DFT results

trigonal Ba$_{2}$Sr$_{2}$Zn$_{3}$F$_{14}$ (P3, No. 143) | MS-B86bl (remark: doubtful: it includes the strain energy of another functional's geometry) | energy of formation -3.05 eV/atom
orthorhombic ordered Hg$_{0.4}$Zn$_{0.6}$S (Imm2, No. 44) | PBEsol | energy of formation -0.56 eV/atom
triclinic NbReS$_{4}$ (P$\bar{1}$, No. 2) | r2SCAN (remark: doubtful: it includes the strain energy of another functional's geometry) | energy of formation -0.92 eV/atom
tetragonal CuInSn$_{2}$ (P4/mmm, No. 123) | r2SCAN+SOC | energy of formation 0.17 eV/atom
monoclinic AuAsTe$_{4}$ (C2/m, No. 12) | r2SCAN+SOC (remark: doubtful: it includes the strain energy of another functional's geometry) | energy of formation 0.02 eV/atom
Pt2AgTe3 (P-3m1) | r2SCAN+SOC (remark: doubtful: it includes the strain energy of another functional's geometry) | energy of formation -0.30 eV/atom
NbNi2 (P63/mmc) | BEEF-vdW (remark: doubtful: it includes the strain energy of another functional's geometry) | energy of formation -0.17 eV/atom
triclinic ZrS$_{2}$I$_{2}$ (P$\bar{1}$, No. 2) | rev-vdW-DF2 | energy of formation -1.23 eV/atom